Hf₂H₄Se₃S [#8] was studied in r2SCAN+D3(BJ) (remark: doubtful), where its hole mass (harmonic mean over directions) equals 0.311 m_e.
CdInPSe [#160] was studied in mBJ, where its hole mass (harmonic mean over directions) equals 0.290 m_e.
Within DFT (r2SCAN), Mg2PdO4 [Cmmm] is found to have a hole mass (harmonic mean over directions) of 1.913 m_e.
Within SG4, BeZnTeS [Pm] (remark: doubtful) is found to have a hole mass (harmonic mean over directions) of 0.468 m_e.
MgAgI₃ [#148] was studied in mTASK, where its hole mass (harmonic mean over directions) equals 0.848 m_e.
Ba2AgSb [R3m] was studied in AK13 (remark: doubtful), where its hole mass (harmonic mean over directions) equals 1.385 m_e.
Within DFT (r2SCAN), SrNaN [#107] is found to have a hole mass (harmonic mean over directions) of 0.688 m_e.
ordered Zr₂Ni₂Al₀.₅Ga₀.₅Sb [#82] was studied in DFT (PBEsol) (remark: doubtful), where its hole mass (harmonic mean over directions) equals 0.687 m_e.